Simulation summary

Calculations on dissociative ionization of gaseous ReOCl into ReCl + O⁺ + 2 e⁻ by electron impact with ωB97M-V//ωB97X-D3(BJ) (remark: not checked against measurements; a ground state's spin is unsure) yield a reaction threshold energy from thermochemistry at 0 K of 20.18 eV.
Calculations on an As-for-N substitution (As_{N}) in GaN (charge +1, spin 1/2, about C1 symmetry, nucleus: N with 4 Ga at 1.93 to 1.97 Å, 3.2 Å from the atom with the most spin) with PBEsol on HSE06 geometries (remark: the sign means little, as η is near 1) yield a ¹⁴N NQCC of -0.30 MHz.
With TASK on r²SCAN geometries, we obtain for Ga-site-doped GaN (P63mc, [Be]/([Be]+[Ga]) = 6.25%, N_Be = 2.7×10²¹ cm⁻³) (neutral dopants on a regular lattice, r2SCAN cell of the dopant-free crystal, SOC off) (remark: the same calculation in HSE06 missed its lab check) a rigid-band optical effective mass of the undoped host along the c axis at the same hole density of 1.37 m₀ and an optical mass m*_opt normal to c (undoped host, rigid bands, same hole concentration) of 1.39 m₀.
Calculations on the reaction SiI2CH3* → SiICH3* + I* on Si-terminated PtSi(011) (axes b < a < c) with harmonic transition-state theory on rev-vdW-DF2 (remark: this method missed its lab check on barriers; no saddle, as the path falls straight to the products) yield a log10(k_f/s⁻¹) at 200 °C of 10.6, a log10(k_f/s⁻¹) at 300 °C of 10.9, a log10(k_f/s⁻¹) at 400 °C of 11.1 and a log10 k_b (s⁻¹ per site, unit coverages) at 300 °C of 7.6.
Calculations on interstitial helium at an intrinsic stacking fault on the (111) plane of AlP (space group F-43m) (charge q = 0, vs. its ground-state bulk site) with r²SCAN (VASP) (remark: not checked against measurements) yield a defect site energy at a distance of 1.4 Å from the central plane of the fault in the cation-face direction (coordination: 3 Al, 3 P) of -0.207 eV, a site energy at 1.7 Å from the fault center toward the anion face, next to 3 Al and 3 P of -0.211 eV, a relative defect energy ΔE at a site neighbouring 4 Al, 4.4 Å from the fault mid-plane on the cation-face side of 0.005 eV and an E_site (10.7 Å from the fault midplane toward the anion face, neighbors: 4 P) of 0.284 eV.
With r²SCAN+rVV10, we obtain for the reaction NH2(surface) + 1/2 Br2(g) → Br(surface) + 1/2 N2(g) + H2(g) on β-Si3N4(0001) with 6.0 NH2 per nm² and 6.0 NH per nm², after exchanging 2.0 NH2 per nm² for Br (1.50 nm² supercell) (remark: not checked against measurements) a mean reaction energy between zero coverage and this coverage of 0.03 eV.
Calculations on gaseous Pd(hfac)2 (name: bis(hexafluoroacetylacetonato)palladium) with ωB97X-D3(BJ) yield an E_ZPE of 3.749 eV.
With r²SCAN+rVV10, we obtain for a shorted capacitor of polar (Pca21) Hf0.5Zr0.5O2 (001) between W(110) electrodes (8 cation planes thick, ordered alloy, bcc W strained to fit the film, abrupt single-domain model, polarization counted from cubic fluorite, planes counted from the interface that the polarization points away from) (remark: not checked against measurements) a mean net Bader charge on the cations of cation layer 1 of 2.45 e, a mean net Bader charge on the cations of cation layer 2 of 2.67 e, a mean net Bader charge on the cations of cation layer 3 of 2.67 e, a mean net Bader charge on the cations of cation layer 4 of 2.67 e, a mean net Bader charge on the cations of cation layer 5 of 2.67 e and a mean net Bader charge on the cations of cation layer 6 of 2.67 e.
Calculations on W-substituted hexagonal MoSi2(10-11) (one Mo site, 1.7 Å below the Si-terminated surface) with rev-vdW-DF2 (remark: this method missed its lab check on pure metals) yield a formation energy of substitutional W on the Mo site (referenced to the elemental solids) of 0.49 eV and a seg. energy (ref. like site at depth 4.6 Å, negative favors this site) of -0.01 eV.
Calculations on the removal of one surface atom as AlCl3(g) on AlN(10-10), with one NH2 on each top Al and one H on each top N, after adsorbing 4.3 HCl per nm² (0.93 nm² supercell) with HSE06//r²SCAN+rVV10 (remark: not checked against measurements; an upper bound) yield a removal energy at the easiest site found, with any ligands taken from the surface of 3.48 eV.
Calculations on LiYGa4 (space group P-6m2) (r2SCAN-relaxed structure) with DFT (PBEsol) yield a G/A (ballistic) across (0001) of 0.0863 ×10¹⁵ S/m², a G/A (ballistic) across (10-10) of 0.112 ×10¹⁵ S/m², a G/A (ballistic) across (11-20) of 0.113 ×10¹⁵ S/m² and a G/A (ballistic) across (10-11) of 0.109 ×10¹⁵ S/m².
Calculations on gaseous Ru(CO)4(CNMe)⁺ (doublet, cation of: tetracarbonyl(methyl isocyanide)ruthenium) with ωB97X-D3(BJ) yield an E_ZPE of 2.232 eV.
With scalar-relativistic Hartree-Fock, we obtain for an isolated pair of neutral Ir atoms (lowest electronic state found, relative to the separate atoms) (remark: not checked against measurements; lacks spin-orbit coupling, which matters here) an interaction energy at a separation of 1.1 Å of 189.5 eV, an interaction energy at a separation of 1.2 Å of 116.1 eV, an interaction energy at a separation of 1.3 Å of 71.31 eV, an interaction energy at a separation of 1.4 Å of 43.97 eV, an interaction energy at a separation of 1.5 Å of 27.40 eV and an interaction energy at a separation of 1.6 Å of 17.31 eV.
Calculations on Cu5Sn2Te7 (space group C2) (relaxed using the r2SCAN functional, b the shortest axis and a the longest) with HSE06 + Boltzmann transport with a constant mean free path (remark: not checked against measurements; without dispersion, so weakly bound layers or chains may lie too far apart) yield a transverse ordinary magnetoresistance Δρ/ρ_0 (three-axis mean, B × mean free path = 100 T·nm) of 2.1 %, a transverse ordinary magnetoresistance Δρ/ρ_0 (three-axis mean, B × mean free path = 1000 T·nm) of 48 %, a longitudinal orbital magnetoresistance Δρ/ρ at Bℓ = 100 T nm, averaged over three axes of 1.3 % and a longitudinal orbital magnetoresistance Δρ/ρ at Bℓ = 1000 T nm, averaged over three axes of 25 %.
With RPBE//rev-vdW-DF2, we obtain for atomic Si adsorbed on Ni/Si-terminated NiSi(010) (axes b < a < c) (remark: the same calculation in rev-vdW-DF2 missed its lab check) a formation energy w.r.t. SiH4(g) + H2(g) of -0.27 eV.
Calculations on gaseous MoCp2(OH)2 (name: bis(cyclopentadienyl)dihydroxomolybdenum) with B2GP-PLYP-D3(BJ)//ωB97X-D3(BJ) (remark: not checked against measurements) yield a vertical ionisation energy (VIE) of 6.41 eV and an IP_ad of 6.08 eV.